Compound  Symmetry  Method  Magnetic anisotropy constant [MJ/m³]  Magnetic anisotropy energy [meV per magnetic atom]
V5CoRu6  Cmmm  r²SCAN + spin-orbit coupling  0.0059  0.0010
Co2Rh2Ir3  C2/m  r²SCAN + spin-orbit coupling  3.17  0.92
intermetallic VFe5Ni6  C2/m, monoclinic  r²SCAN + spin-orbit coupling  0.029  0.0020
KCaCrBr6 (potassium calcium chromium bromide)  P-31c, trigonal  r²SCAN + spin-orbit coupling  -0.0087  -0.016